First-principles data

RhGaSn3 (space group C2/m) by r²SCAN => field gradient Vzz (Rh) 0.91 ×10²¹ V/m², field gradient's asymmetry (Rh) 0.70, field gradient Vzz (Ga) 11.1 ×10²¹ V/m², field gradient's asymmetry (Ga) 0.52, quadrupole coupling size (Ga) 46.0 MHz, highest NQR line (Ga) 24.0 MHz
C30H24MnN4O8 (space group P-1) by r2SCAN+rVV10 => field gradient Vzz (Mn) 2.22 ×10²¹ V/m², field gradient's asymmetry (Mn) 0.74, quadrupole coupling size (Mn) 17.7 MHz, highest NQR line (Mn) 4.90 MHz
CaY2ScBi4 (space group P2/m) by r2SCAN+rVV10 => field gradient Vzz (Ca) 0.07 ×10²¹ V/m², field gradient's asymmetry (Ca) 0.11, quadrupole coupling size (Ca) 0.074 MHz, highest NQR line (Ca) 0.016 MHz, field gradient Vzz (Sc) -0.33 ×10²¹ V/m², field gradient's asymmetry (Sc) 0.03
nickel vanadium oxide NiVO₄ (space group Imma) by r2SCAN+U => field gradient Vzz (Ni) -2.53 ×10²¹ V/m², field gradient's asymmetry (Ni) 0.91, quadrupole coupling size (Ni) 9.92 MHz, highest NQR line (Ni) 5.60 MHz, field gradient Vzz (V) 3.74 ×10²¹ V/m², field gradient's asymmetry (V) 0.03
actinium nickel iridium oxide AcNiIrO₆ (space group P312) by r2SCAN+U => field gradient Vzz (O) -7.05 ×10²¹ V/m², field gradient's asymmetry (O) 0.71, quadrupole coupling size (O) 4.36 MHz, highest NQR line (O) 1.21 MHz
Ca₄PS₂Cl (space group I4/mmm) by r²SCAN => field gradient Vzz (P) -1.83 ×10²¹ V/m², field gradient's asymmetry (P) 0.00, field gradient Vzz (S) 0.64 ×10²¹ V/m², field gradient's asymmetry (S) 0.00, quadrupole coupling size (S) 1.08 MHz, highest NQR line (S) 0.538 MHz
thortveitite-type Zn₂V₂O₇ by r²SCAN => field gradient Vzz (Zn) 6.07 ×10²¹ V/m², field gradient's asymmetry (Zn) 0.02, quadrupole coupling size (Zn) 17.9 MHz, highest NQR line (Zn) 5.37 MHz, field gradient Vzz (V) 7.09 ×10²¹ V/m², field gradient's asymmetry (V) 0.17
rubidium chromium tin selenide Rb₂Cr₂SnSe₆ (space group C2/m) by r2SCAN+rVV10 => field gradient Vzz (Rb) -6.79 ×10²¹ V/m², field gradient's asymmetry (Rb) 0.16, quadrupole coupling size (Rb) 21.9 MHz, highest NQR line (Rb) 11.0 MHz, field gradient Vzz (Cr) 0.35 ×10²¹ V/m², field gradient's asymmetry (Cr) 0.88